First-principles data

* rock-salt sodium bromide(0 0 1) (Fm-3m, cubic), film 9.1 angstroms in thickness: LDA+SOC IP 6.44 eV
* SnTe4Zr (P-3m1, trigonal), Bi at the Sn position, 1-in-4 replacement: DFT-r2SCAN (remark: doubtful: it includes the strain energy of another functional's geometry) substitution energy 0.41 eV
* InGaS2 (Pmn21): DFT-PBEsol mean atomic volume 21.4 A^3/atom
* ordered InTe0.5S0.5 (Pmn21, orthorhombic): LAK hole conductivity effective mass (directional harmonic mean) 0.362 m_e